First-principles data

Fe3Co (P4/nmm) by DFT (r2SCAN) => states at the Fermi level 0.38 per eV per atom
Hf6RhTe2 (P-62m) by DFT (r2SCAN) => states at the Fermi level 0.50 per eV per atom
NbPSe (Immm) by DFT (r2SCAN) => states at the Fermi level 0.35 per eV per atom
Y2AuGa3 (P3m1) by DFT (r2SCAN) => states at the Fermi level 0.20 per eV per atom
AgPdIrO4 (Imma) by DFT (r2SCAN) => states at the Fermi level 0.39 per eV per atom
Th3Ni3Sn4 (I-43d) by DFT (r2SCAN) => states at the Fermi level 1.08 per eV per atom
La7AgMn8O24 (Pm-3m) by r²SCAN+U => states at the Fermi level 0.078 per eV per atom
SrNi10P6 (Cmce) by DFT (r2SCAN) => states at the Fermi level 0.51 per eV per atom
Tl2CaPaS4 (P2/m) by r²SCAN+rVV10 => states at the Fermi level 0.23 per eV per atom
Hf2Co3Zn2 (C2/m) by DFT (r2SCAN) => states at the Fermi level 0.24 per eV per atom
Na3Pu3VS8 (R-3m) by DFT (r2SCAN) => states at the Fermi level 0.51 per eV per atom
Ni2FePdO6 (R3) by r²SCAN+U => states at the Fermi level 0.21 per eV per atom
YPt3Si (P4mm) by DFT (r2SCAN) => states at the Fermi level 0.46 per eV per atom
KV2TeO8 (C2/m) by DFT (r2SCAN) => states at the Fermi level 0.20 per eV per atom
RhIrGe4 (C2/c) by DFT (r2SCAN) => states at the Fermi level 0.39 per eV per atom
Ca8InAl2 (Immm) by DFT (r2SCAN) => states at the Fermi level 0.38 per eV per atom
MgSn2 (Fddd) by DFT (r2SCAN) => states at the Fermi level 0.43 per eV per atom
Y2Al (I4/mmm) by DFT (r2SCAN) => states at the Fermi level 0.72 per eV per atom
Nd2NiB10 (Pbam) by DFT (r2SCAN) => states at the Fermi level 0.16 per eV per atom
ZrTiPd2 (P2_1/m) by DFT (r2SCAN) => states at the Fermi level 0.76 per eV per atom
LaRhBr (R-3m) by r²SCAN+rVV10 => states at the Fermi level 0.036 per eV per atom
Ba2GaBi4 (I4/mmm) by r²SCAN+rVV10 => states at the Fermi level 0.43 per eV per atom
Y2Ru2Si2C (C2/m) by DFT (r2SCAN) => states at the Fermi level 0.42 per eV per atom
Sc3PdCu2In3 (P-62m) by DFT (r2SCAN) => states at the Fermi level 0.49 per eV per atom
Ba8Sr2In (P-1) by DFT (r2SCAN) => states at the Fermi level 0.71 per eV per atom
HfBi2 (I4/mcm) by r²SCAN+rVV10 => states at the Fermi level 0.25 per eV per atom
Hf3Mn4Si4 (Immm) by DFT (r2SCAN) => states at the Fermi level 0.40 per eV per atom
Ca2CuRhO6 (P2_1/c) by DFT (r2SCAN) => states at the Fermi level 0.19 per eV per atom
LiIr3 (Imm2) by DFT (r2SCAN) => states at the Fermi level 0.66 per eV per atom
LuGe2 (Cmcm) by DFT (r2SCAN) => states at the Fermi level 0.37 per eV per atom
KH2C10O8S4 (P-1) by DFT (r2SCAN) => states at the Fermi level 0.099 per eV per atom
MnTaTe2 (Cmce) by r²SCAN+rVV10 => states at the Fermi level 0.32 per eV per atom